DFT results

r²SCAN run on NbNiIn [F-43m] finished: square root of the per-axis mean-square displacement (MSD) of Nb at 298 K = 0.063 Å, square root of the per-axis mean-square displacement (MSD) of Ni at 298 K = 0.067 Å, square root of the per-axis mean-square displacement (MSD) of In at 298 K = 0.068 Å